Calculated properties

compound; symmetry; case; functional; remark; result; experiment
Co₂NbS₁₂Ta₅; No. 150; -; PET-OMat-S (machine-learned potential); -; average volume per atom 16.9 Å³ per atom; -
TiSiN2O; P1; -; LDA; -; "cell length a 4.991 Å; lattice constant b 5.557 Å; c 5.630 Å"; -
Co₆TaTi; No. 123; -; PBE; -; DOS within ~0.4 eV of EF 1.152 states/eV per atom; -
C₂GePb; No. 115; neutral Hᵢ defect, simulation box of 32 atoms; PBEsol; -; maximum host-atom displacement 0.473 Å; -
GeSi₁₃; No. 160; neutral Va_Si defect (site 3 of 13), 42-atom supercell, Si-rich conditions; PBE; -; E_f 3.46 eV; -
MnSn₂ (manganese distannide); No. 140; (101) surface, 10.3 Å thick layer; PBEsol; -; net magnetization 0.78 μB/atom; -
KCuNb2O6; R32; -; SevenNet-0 (machine-learned potential); doubtful: the cell and its end members may not have kept one structure; energy relative to the composition-weighted average of CuNbO₃ and KNbO₃ in their R3̄c forms 68.56 meV per atom; -
MgSiP2; Pna21; (010) surface, 12.1 Å film; PBE; -; "mean NN distance 2.300 Å; vertical distance between the film's topmost and bottommost nuclei 10.92 Å; minimum nearest-neighbour distance 2.130 Å"; -
AsGaInSb(112̄0) surface; No. 156; 6.6 Å thick layer; PBEsol; doubtful: it includes the strain energy of another functional's geometry; surface energy σ 0.52 J m⁻²; -
Al2AsSb; R3m; -; vdW-DF2; -; "calculated maximum bandgap in the neighbourhood of the Fermi energy 0.505 eV; calculated electronic gap between occupied and empty levels 0.505 eV"; -
RuIrSi4; R-3m; (11-20) surface, 3.8 Å film; PBEsol; -; DOS within ~0.2 eV of EF 0.422 states/eV per atom; -
SSeTe₂Zn₄; No. 156; -; PBE0; -; "calculated maximum bandgap in the neighbourhood of the Fermi energy 2.018 eV; calculated electronic gap between occupied and empty levels 2.018 eV"; -
GaAl2Bi3; Imm2; (010) surface, 13.5 Å film; revPBE; -; EA 3.73 eV; -
C₆PbSi₅; No. 8; P_Si defect (site 3 of 5), 1-in-10 replacement; PBEsol; -; "cell length a 16.54 Å; lattice constant b 3.171 Å; c 5.514 Å; average bond length at the dopant site (4 nearest neighbors) 1.880 Å; relative variation of the volume per atom -0.739 %"; -
ferroelectric orthorhombic hafnium dioxide(100) surface; -; 10.4 Å thick layer; PBE; -; ionization potential (IP) 7.16 eV; -
ordered W₀.₂₅Mo₀.₇₅O₃; No. 8; sheet, 2L; LDA; doubtful; EA 7.94 eV; -
ordered Mg₀.₂₅Zn₀.₇₅O; No. 6; neutral Zn_Mg defect, 32-atom simulation cell, with respect to the elemental phases; PBE+D3(BJ); doubtful: it includes the strain energy of another functional's geometry; E_f 2.59 eV; -
GeNiPdSi; No. 11; -; SevenNet-0 (machine-learned potential); -; formation energy -0.46 eV per atom; -
Li8H6O6BrCl; Pm; -; r2SCAN+D3(BJ); -; directional harmonic mean hole mass ⟨1/mh*⟩⁻¹ 3.496 m0; -
HfSiO4; I41/amd; (110) surface, 9.3 Å film; PW91; -; ionization potential (IP) 7.96 eV; -
TlCl (thallous chloride); No. 225; -; PBEsol; -; "orientationally averaged electronic relative permittivity εr,∞ 4.144; static refractive index n(0) averaged over directions 2.036; ne − no 0.000"; "TlCl (CsCl type, Pm-3m): electronic permittivity = 5.1 (infrared reflectivity oscillator fit); TlCl (Pm-3m): refractive index = 2.247 (at 589 nm, 298 K)"
FeNi₃; -; (111) film, thickness ~8 Å, Pt replacing the outermost Ni atoms; PBE; -; "mean NN distance 2.491 Å; thickness between the outermost atoms 6.507 Å; nearest-neighbour distance from a substitution site to the rest of the slab 2.507 Å"; -
TaNbC; P3m1; (11-20) surface, 6.2 Å film; PBEsol; -; DOS within ~0.2 eV of EF 0.920 states/eV per atom; -
α-nickel monosulfide(101̄0) surface; No. 194; 11.9 Å thick layer; MACE-MPA-0 (machine-learned potential); -; surface energy σ 0.53 J m⁻²; -